According to LDA, Mg₅PbSSe₅ (space group R3) has a Debye temperature from elastic constants of 187.8 K.
At the r²SCAN level, MgHf₄TiNi₆ (space group Imm2) shows a cell volume per atom of 15.1 Å³/atom.